[HSE06 on r2SCAN geometries] amorphous In-Ga-Zn-O (In:Ga:Zn = 2:2:1), O atom (neighbours Ga at 1.88 Å (which has 4 O), Ga at 1.90 Å (5 O), Zn at 2.03 Å (5 O); H at 2.10 Å; 2.1 Å from the defect) at interstitial H (charge 0; as H on metal; nearest metals Zn at 1.7 Å, Ga at 1.9 Å, In at 2.9 Å, Ga at 3.1 Å and In at 3.1 Å) (remark: a learned potential made the glass; the structure isn't a minimum in HSE06; this form is never the stable one in HSE06): ¹⁷O isotropic hyperfine coupling constant = -52.0 MHz, ¹⁷O HFC tensor principal value of least magnitude = -23.0 MHz, intermediate-magnitude ¹⁷O A-tensor principal component = -25.0 MHz, principal ¹⁷O hyperfine coupling constant of largest magnitude = -109 MHz
[r2SCAN+rVV10] a-Si:H (10% H, H12Si108 cell), one HF molecule, at one cell's lowest site, centred 2.64 Å from the nearest atom of the undisturbed glass, closest contact H to Si 2.40 Å (remark: not checked against measurements; a learned potential made the glass; for the intact gas, which may also react with the glass): E_sol (vs. free gas, < 0 if bound) = -0.36 eV, ZPE term in the dissolution energy = 0.04 eV
[r2SCAN-D4//PBE0-D3(BJ)] gas-phase reaction ZnMe(NiPr2) → ZnMe(NHiPr) + propene (remark: not checked against measurements): ΔH_rxn at 298 K = 77.3 kJ/mol
[optB88-vdW//rev-vdW-DF2] Al(CH3CH(CH2)CH3)3Cl* → Al(CH3CH(CH2)CH3)2Cl* + CH3CH(CH2)CH3* on the Al-terminated Al3Ti(110) surface (remark: the same calculation in rev-vdW-DF2 missed its lab check; no saddle, as the path falls straight to the products): activation energy along the proposed path, from the adsorbed reactant = 0.30 eV
[transition-state theory with Eckart tunneling on PBE0-D3(BJ)//ωB97X-D3(BJ)] gas-phase oxidative addition Ru(dmbd)(CO)2 + H2 → RuH2(dmbd)(CO)2, dmbd: 2,3-dimethylbutadiene (remark: the same calculation in ωB97M-V missed its lab check on rates; in ωB97M-V at 300 °C it's limited by collisions, so only an upper bound; a lower saddle may exist; overstated, as the saddle lies below the reactants; may be far slower at low pressure): log10 of the bimolecular rate constant in cm³/(molecule·s) at 100 °C (high-pressure limit) = -8.8, log10 of the bimolecular rate constant in cm³/(molecule·s) at 200 °C (high-pressure limit) = -8.8, log10 of the bimolecular rate constant in cm³/(molecule·s) at 300 °C (high-pressure limit) = -9.0, log10 of the bimolecular rate constant in cm³/(molecule·s) at 400 °C (high-pressure limit) = -9.3
[r2SCAN+rVV10//rev-vdW-DF2] elementary step cyclo[C(CHCH)CHCHCHCHCH]* + O* -> cyclo[C(CHCH)CCHCHCHCH]* + OH* on the Mo(321) surface (remark: the same calculation in rev-vdW-DF2 missed its lab check; the barrier may be too low, as DFT didn't follow the whole path; a lower minimum lies just before the saddle): activation barrier with respect to the separately adsorbed reactants = 1.45 eV
[B2GP-PLYP-D3(BJ)//ωB97X-D3(BJ)] the gas-phase dissociative electron attachment e⁻ + BClI → BCl + I⁻ (remark: not checked against measurements): Eth (thermochemical, 0 K) = -0.95 eV
[ωB97X-D3(BJ)] the gas-phase insertion Si(CH3)4 + SiH2 → CH3SiH2Si(CH3)2CH3: reacting Si-C bond length in reactant 1 = 1.88 angstrom, first-reactant Mayer bond order for the Si–C bond that undergoes reaction = 1.12, q_Hirshfeld(Si) in the first reactant = 0.39 e